First-principles data

Crystal; Symmetry; Functional; Result; measured
cubic RuTe₂; -; r2SCAN+rVV10; "mass density 8.96 g/cm³; decomposition energy ΔEd (compound minus competing phases) -411 meV atom⁻¹; cohesive energy 4.31 eV per atom"; density 9.066 g/cm³ (pyrite)
L12 FePt3; Pm-3m; DFT-r2SCAN; mass density 18.17 g/cm³; density 18.42 g/cm³ (isoferroplatinum, calculated from X-ray cell)